Calculated properties

Within hybrid DFT (HSE06), an O vacancy with added N near the interface of Al2O3 on Al0.25Ga0.75N(0001) (0.8 Å into the amorphous Al2O3 from interface 1, the Ga face, (0001), of Al0.25Ga0.75N against Al2O3) (remark: one site in one model; a nearby site is lower; a lower state of another sort isn't counted; a lower structure may be missing; not checked against measurements) is found to have a binding energy (positive if bound) relative to a free N atom (charge +2 before and after) of 2.25 eV and a binding energy (positive if bound) relative to a free N atom (Fermi level at mid-gap of Al0.25Ga0.75N) of 4.04 eV.
Within HISS, missing O atom with N added, near the boundary of amorphous HfO2 on amorphous SiO2 (model 2) (within non-crystalline HfO2, 1.0 Å from interface no. 1) (remark: one site in one model; not checked against measurements) is found to have a binding energy (positive if bound) relative to a free N atom (charge +1 before and after) of 3.33 eV, a binding energy (positive if bound) relative to a free N atom (charge 0 before and after) of 5.96 eV and a binding energy (positive if bound) relative to a free N atom (Fermi level at the CBM of amorphous HfO2) of 9.61 eV.
V_O + N near the interface of o-Hf0.5Zr0.5O2(100) on amorphous Al2O3 (within non-crystalline Al2O3, 0.7 Å from interface no. 1) was studied in DFT (r2SCAN) (remark: one site in one model; a lower structure may be missing; the defect moves or rebonds away from this site; includes a wider rearrangement of the stack; not checked against measurements), where its binding energy (positive if bound) relative to a free N atom (charge +2 before and after) equals 1.43 eV.
Within DFT (r2SCAN), an O vacancy with added N near the interface of Al2O3 on Ge(001) (0.4 Å into the amorphous Al2O3 from interface 1, the upper (001) face of Ge against Al2O3) (remark: one site in one model; not checked against measurements) is found to have a binding energy (positive if bound) relative to a free N atom (charge 0 before and after) of 5.16 eV, a binding energy (positive if bound) relative to a free N atom (Fermi level at the VBM of Ge) of 5.16 eV, a binding energy (positive if bound) relative to a free N atom (Fermi level at mid-gap of Ge) of 5.24 eV and a binding energy (positive if bound) relative to a free N atom (Fermi level at the CBM of Ge) of 5.37 eV.
an O vacancy with added N near the interface of amorphous Al2O3 on β-Ga2O3(-201) (0.7 Å into the amorphous Al2O3 from interface 2) was studied in hybrid DFT (HSE06) (remark: one site in one model; a lower structure may be missing; includes a wider rearrangement of the stack; an unsure charge correction; not checked against measurements), where its binding energy (positive if bound) relative to a free N atom (Fermi level at the VBM of β-Ga2O3) equals 7.30 eV.
Within DFT (r2SCAN), the oxygen-vacancy–nitrogen complex near the interface of SiO2-capped polar GaN (0.7 Å inside the a-SiO2 layer, measured from interface 1 with the Ga-face (0001) of GaN) (remark: one site in one model; not checked against measurements) is found to have a binding energy (positive if bound) relative to a free N atom (charge +1 before and after) of 4.35 eV, a binding energy (positive if bound) relative to a free N atom (charge 0 before and after) of 5.23 eV, a binding energy (positive if bound) relative to a free N atom (charge -1 before and after) of 6.46 eV, a binding energy (positive if bound) relative to a free N atom (Fermi level at the VBM of GaN) of 2.98 eV, a binding energy (positive if bound) relative to a free N atom (Fermi level at mid-gap of GaN) of 5.23 eV and a binding energy (positive if bound) relative to a free N atom (Fermi level at the CBM of GaN) of 6.17 eV.